Computed values

Within rev-vdW-DF2 on r2SCAN+rVV10 geometries, one CO2 molecule in amorphous Si$_{40}$O$_{40}$N$_{18}$C$_{10}$H$_{14}$ cell representing SiOCN with 11 at.% H (at one cell's bottleneck, in a ring of 8 Si, 1 C, 2 N and 5 O atoms, centred 2.17 Å from the nearest atom of the undisturbed glass, closest contact C to H 2.35 Å) (remark: not checked against measurements; the glass is a bond-switching model; for the intact gas, which may also react with the glass) is found to have a permeation energy barrier ΔE$_{perm}$ (top of the easiest pathway through the glass, with the free gas as zero) of 0.11 eV and an activation energy for diffusion, from the most stable site to the top of the easiest path through the glass of 0.52 eV.

Within LC-ωPBE-D3(BJ)/SMD//B3LYP-D4, the Si-F cleavage reaction between the OH⁻ anion and halogen-etched silicon in aqueous media (cluster model: Si(SiH$_3$)$_3$-F) (3 additional explicit H₂O, etchant at 1 mol L⁻¹, associative reaction path) (remark: this method missed its lab check; the change with temperature is unreliable; rough, as its top isn't a saddle) is found to have a log₁₀(k$_{TST}$/s⁻¹) per bond (80 °C, [etchant] = 1 M) of 8.0.

Within PBEsol ΔSCF on r2SCAN+rVV10 geometries, a Si atom (bonded to O and 3 C) of intact adsorbed SiMe3(OMe) on adsorbate-free Ir (111) facet (adsorbed at a surface density of 0.98 × 10¹⁴ per cm²) (remark: not checked against measurements) is found to have a core-level Si 2p3/2 binding-energy shift (relative to Si bonded to O and 3 C in gaseous SiMe3(OMe), after adding the adsorbate-free surface's work function) of 0.02 eV.

Within HISS, F_i in amorphous InGaZnO$_4$ with a low mass density of 5.53 g/cm³ (fluoride site at q = -1, bond lengths F–Zn 1.98 Å and F–In 2.09 Å, E$_F$ at the CBM, referenced to ½F$_2$) (remark: a learned potential made the glass; not checked against measurements; one site in one model) is found to have a defect formation energy E^f[X^q] for q = -1 of -4.44 eV.

Within ωB97M-V//r2SCAN+rVV10, the reaction In(PMe3)* + 3 F* → In vacancy + InF3(PMe3)(g) at a top In atom (originally bonded to 3 O and 3 F) on fluorinated (111) surface of cubic bixbyite In$_2$O$_3$, 3.4 F atoms/nm² (1.78 nm² supercell) (remark: not checked against measurements; a state may be metastable) is found to have an E$_{des}$ of the etch product of 6.37 eV.

Within ωB97X-D3(BJ), the reactant complex of the gas-phase reaction Al(CH3)3 + cyclo[OSiH2OSiH2] → Al(OSiH2OSiH2CH3)(CH3)2 (singlet; second reactant: a molecular model of a siloxane ring of two Si; surface modeled: silica) is found to have an Al–C distance (bond broken in the reaction) of 1.99 Å, a Mayer bond order of the reaction's scissile Al–C bond of 0.97, a Si–O distance (bond broken in the reaction) of 1.71 Å, a Mayer bond order of the reaction's scissile Si–O bond of 0.89, a distance between the Al and O atoms that become bonded in the reaction of 1.97 Å and a Mayer bond order of the new Al–O bond made by the reaction of 0.41.

an interstitial O2 molecule in amorphous In-Ga oxide (In:Ga = 2:1) was studied in DD-PBE0 (remark: a learned potential made the glass; not checked against measurements, and a related check on crystals missed), where its standard deviation over sites beside voids of the effective correlation energy U equals 0.53 eV.

the gas-phase dissociation TiCl3(acac) → TiCl3 + acac (acac: acetylacetonato) was studied in B2GP-PLYP-D3(BJ)//ωB97X-D3(BJ) (remark: not checked against measurements), where its bond dissociation energy at 0 K equals 4.11 eV.

An N atom (in C6H15HfN2; bonded to 2 C and Hf, and to Hf of the surface; N-C 1.46 to 1.49 Å, N-Hf 2.15 Å, N-surface Hf 2.27 Å) of the adsorbed product of the step O-Hf(NEtMe)3* → O-Hf(NEtMe)(NMeCHMe)* + HNEtMe (earlier: Hf(NEtMe)4 binds at O-H and loses NEtMe as HNEtMe) on hydroxylated m-HfO$_2$($\bar{1}$11) with terminal and bridging OH coverages of 2.3 and 2.3 nm⁻² (adsorbed at a surface density of 0.76 × 10¹⁴ per cm²) was studied in r2SCAN on r2SCAN+rVV10 geometries (remark: the product may have lower forms), where its net Bader charge of the nitrogen atom in the ground state equals -1.28 e, its net Bader charge of the core-ionized nitrogen atom, core-hole charge included equals -1.20 e and its change in adsorbate Bader electron population from the ground state to the core-hole state (overestimates electron transfer) equals 0.26.

Within HSE06 on r2SCAN+rVV10 geometries, polar orthorhombic (Pca21) ZrO2 ((001) film at +1% biaxial strain, uniform polarization reversal with the polar and spacer layers swapping roles) (remark: not checked against measurements) is found to have a transition-state energy for polarization switching, relative to the initial polar state of 41.9 meV per formula unit.

Within r2SCAN ΔSCF on r2SCAN+rVV10 geometries, an O atom (bonded to C; one of 4 alike) of intact adsorbed Cr(CO)6 on bare NiAl(110) (coverage 1.08 per nm²) (remark: not checked against measurements; at best metastable, as a reacted form is lower; a charge-transfer final state, so the main line may lie higher) is found to have an O 1s core-electron binding energy shift (ΔCEBE) relative to O bound to C in an isolated Cr(CO)$_6$ molecule once the adsorbate-free substrate's work function is added of -2.00 eV and a final-state contribution to the O 1s core-level shift relative to O bonded to C in gas-phase Cr(CO)$_6$, with the work function of the adsorbate-free surface added of -2.12 eV.

Within ωB97M-V//ωB97X-D3(BJ), the gas-phase ion-pair formation e⁻ + ZrMeCl → ZrMe⁺ + Cl⁻ + e⁻ (remark: not checked against measurements; a ground state's spin is unsure) is found to have a thermochemical threshold at 0 K of 7.77 eV.